Simulation summary

1. barium manganese selenide Ba3MnSe5 (space group #176), double counting: following, kelvin: 600: PBEsol+DMFT at 600 K, paramagnetic paramagnet's gap by DMFT 0.8 eV, paramagnet's largest lasting local moment along one axis by DMFT 4.8 μB, largest instantaneous local moment along one axis by DMFT 4.81 μB